| compound | space group | theory | result |
|---|---|---|---|
| MgNb2N4 | I41md | r²SCAN | density 5.10 g/cm³; cohesive energy 5.94 eV/atom |
| BaInGe | P63/mmc, no. 194 | r²SCAN | volume 31.6 Å³/atom |
| CuAl2AsSe2 | I-4m2, no. 119 | HSE06 | theoretical least direct gap 1.83 eV |
| NaMnO2 | Cm | r2SCAN+U | energy of formation -2.00 eV/atom |
| ordered Rb0.5Na0.5LuSe2 | R-3m, no. 166 | r2SCAN+rVV10 | density 6.08 g/cm³; energy above competing phases 2 meV/atom; cohesive energy 4.69 eV/atom |
| SrIrP | P213 | r²SCAN | energy of formation -1.13 eV/atom |
| AgFeIn4O8 | F-43m, no. 216 | r2SCAN+U | density 6.65 g/cm³ |
| delta-AlO(OH) | Pmn21, no. 31 | r2SCAN+U | net moment 0.00 μB/atom |